Task: estimate the DD-r2SCAN result for the vacancy-fluorine pair (V_{O}–F_{O}) in sapphire (aluminum oxide) (spin-polarized, total moment 1 μB at charge state 0 and 0 μB at charge state -1) (remark: such values missed their lab check).
Answer: vertical luminescence energy for conduction-band electron capture, initial defect charge 0 0.41 eV, Franck-Condon photoionization energy for electron release from charge -1 3.22 eV, vertical transition energy for radiative hole capture, initial charge state -1 6.93 eV and vertical photoionization energy for hole emission from charge state 0 9.74 eV

Task: estimate the PBEsol on r2SCAN geometries result for an yttrium-for-aluminum substitution (Y_{Al}) in rhodium aluminide (Pm3̄m, cubic) (remark: not checked against measurements).
Answer: solution energy of Y relative to bulk Y and bulk Al 1.51 eV

Q: What does HSE06 give for the fluorine-fluorine pair (F_{O}–F_{O}) in magnesium oxide (Fm3̄m, cubic) (charge +1, spin 1/2, about D2h symmetry, nucleus: Mg with 4 O at 2.02 to 2.09 Å, with the most spin, mean of 2 alike) (remark: this charge is never the stable one; the isotropic part lacks core polarization)?
A: The A_iso(²⁵Mg) is -77.7 MHz and the anisotropic ²⁵Mg hyperfine coupling constant b (A∥ = a + 2b) is -2.26 MHz.

Q: What does harmonic transition-state theory on r2SCAN+rVV10//rev-vdW-DF2 give for dissociation of adsorbed MoF₆ into MoF₅* and F* on Si-terminated MoSi₂(112) (tetragonal phase) bearing 3.2 N(CH₃)₂ per nm² (lateral cell area: 1.24 nm²) (remark: the same calculation in rev-vdW-DF2 missed its lab check on clean surfaces' barriers; any barrier to entering the layer is left out; the saddle is mainly another motion than the bond's breaking; may be too fast, as any rise to the separated fragments isn't counted)?
A: The log10 of the probability of reaction per impinging gas molecule at 300 °C, provided the layer does not block it is 0.0.

Q: What does r2SCAN+rVV10 give for a vacuum-separated ZrO₂ (010) slab containing 6 cation planes and constructed from the nonpolar orthorhombic structure (space group Pbcn) (H₂O adsorbed on both surfaces at 2 per 26 Å² each, indexed to lattice parameters 5.0, 5.6 and 5.2 Å) (remark: this method missed its lab check; the Pbcn crystal isn't quite a minimum; it may have no barrier to the lower form; only metastable)?
A: The surface energy (mean of both faces, relative to the crystal and free H2O at 0 K) is 0.0 J m⁻².

Q: What does r2SCAN+rVV10 give for Pca21 ZrO₂ with N replacing 3.12% of the anions and Cl replacing 3.12% of the anions (variable-cell relaxation to zero stress, Zr₃₂O₆₀N₂Cl₂ supercell)?
A: The V per cation is 34.56 Å^3 and the mean polar shift of the anions from ideal fluorite positions is 0.303 Å.

Q: What does HSE06-D3(BJ)//r2SCAN+rVV10 give for the etch step (*O)SiF3 + H(g) → *O• + SiHF3(g) (H• breaking the last Si-O back bond, from the Si side; once the site has reacted with 1 HF) on SiO₂(0001) (α-quartz, 9.7 geminal SiOH/nm²) (1.44 nm² slab model) (remark: not checked against measurements)?
A: The energy change on adsorption of the intact reactant (negative if bound) is -0.01 eV, the relative energy of the separated products (separated reactants = 0) is 2.08 eV, the reaction energy before product desorption (relative to isolated reactants) is 1.68 eV and the energy required to desorb the volatile reaction product is 0.40 eV.

Task: estimate the LAK on r2SCAN geometries result for a Zn atom (bonded to 3 O; to 4 O without the defect; 2.73 Å from the defect) at interstitial H (charge -1; as a hydroxyl; nearest metals Zn at 2.2 Å, Zn at 2.3 Å, Zn at 2.3 Å, Zn at 2.4 Å and Zn at 2.5 Å) in a-Ga-Zn-O (cation ratio Ga:Zn = 1:5) (remark: such values missed their lab check; a learned potential made the glass; it may ionize in a larger cell; metals trap two of the electrons, and in HSE06 such forms are almost never as stable as charge +1).
Answer: ⁶⁷Zn C_Q 22.6 MHz

Q: What does r2SCAN ΔSCF on r2SCAN+rVV10 geometries give for an N atom (in C6H19AlN3; bonded to 2 C and Al) of reacted Al(NMe2)3 (turned into C6H19AlN3 (with H from the slab, on O)) on OH- and H-passivated Si(100)-2×1 (one of each per dimer, OH lining one side of the row and H the other) (areal coverage of 0.85 per square nanometer) (remark: not checked against measurements; the surface is metastable, as it has a lower form; other products may be lower)?
A: The N 1s binding energy shift relative to N bonded to 2 C and Al in gas-phase Al(NMe2)3 is -0.90 eV, the initial-state part of the N 1s shift (relative to N bonded to 2 C and Al in gaseous Al(NMe2)3) is 0.11 eV and the final-state (screening) part of the N 1s shift (relative to N bonded to 2 C and Al in gaseous Al(NMe2)3) is -1.01 eV.

Task: estimate the PBEsol ΔSCF on r2SCAN geometries result for the zinc-silicon pair (Zn_{In}–Si_{In}) in bixbyite indium(III) oxide (Ia3̄, cubic) (charge 0, on the In site with 6 O at 2.13 to 2.23 Å, atom: O with 1 Si at 1.65 Å and 2 In at 2.33 Å, 1.7 Å from the defect) (remark: such values missed their lab check).
Answer: O 1s binding energy shift with respect to the pristine bulk 0.07 eV

Task: estimate the PW6B95-D3(BJ)//ωB97X-D3(BJ) result for the gas-phase protolysis W(OH)3Cl2 + H2O → W(OH)4Cl + HCl (remark: the same calculation in ωB97M-V missed its lab check on transition metals' reaction enthalpies; strong spin-orbit coupling is left out).
Answer: molar reaction enthalpy ΔrH at T = 298 K 16.3 kJ/mol

Task: estimate the TASK on r2SCAN geometries result for InGaZnO4 (R3m) with Ce on 11.1% of the In sites (1.4×10²¹ cm⁻³) (crystal with Ga and Zn in separate layers, periodic array of neutral dopants, at the undoped r2SCAN lattice, no spin-orbit coupling) (remark: not checked against measurements; dopant states pin the Fermi level, so the carrier count is an estimate).
Answer: EF relative to the CB edge (undoped host, rigid bands, equal number of added electrons) 0.655 eV and Fermi-level DOS of the undoped crystal in the rigid-band approximation (RBA) at the same electron density n 1.1e+21 per eV per cm³

Q: What does r2SCAN + one-dimensional multiphonon theory with HSE06 coupling give for a cobalt-for-titanium substitution (Co_{Ti}) in anatase titanium dioxide (spin magnetic moments of 1 and 2 μB in charge states 0 and -1, respectively, metastable in charge state -1) (remark: the same atoms are lower as another defect; a lower electronic state was found; the host also self-traps holes; other routes probably dominate; such values missed their lab check badly, and real capture can be far faster)?
A: The σp (direct multiphonon, 300 K, q = -1) is 2.8e-17 cm².

Task: estimate the r2SCAN+rVV10 result for the band of the Ga-O stretch of O bonded to Ga and Si (one mode per cell) at the reacting site after the step O-SiH3* + H2O → O-SiH2(OH)* + H2 (earlier: SiH3(NiPr2) binds at O-H and loses NiPr2 as HNiPr2) on InGaZnO₄ (amorphous, surface OH: 6.9 nm⁻²) (A_cell = 1.2 nm²) (remark: one small patch, and a learned potential made the glass; the product may have lower forms).
Answer: mean length of the bonds involved in the stretch 1.797 Å, Cartesian force constant of the bonded pair projected onto the bond axis 17.3 eV/Å² and contrib. of named motion to band 64 %

Q: What does rev-vdW-DF2 give for SiH2Cl2 adsorbed on Si-terminated C54-TiSi2(111) precovered with 3.9 (Cp) per nm² (lateral cell area: 1.82 nm²) (remark: this method missed its lab check on clean surfaces; an adsorbed state may be short-lived; the layer has a lower arrangement that the search missed; the clean surface's cell may differ in width; it binds differently on the clean surface)?
A: The change in adsorption energy relative to the clean surface (positive = weaker binding) is 0.11 eV.

Q: What does r2SCAN+rVV10 give for a niobium-for-aluminum substitution (Nb_{Al}) in ordered AlSb₀.₇₅As₀.₂₅ (P4̄3m, cubic) (chemically ordered alloy)?
A: The nearest-neighbour Nb–As distance, charge state +1 is 2.56 Å, the Δr(Nb) from the lattice site, q = +1 is 0.14 Å, the nearest-neighbour Nb–As distance, charge state 0 is 2.59 Å and the Δr(Nb) from the lattice site, q = 0 is 0.13 Å.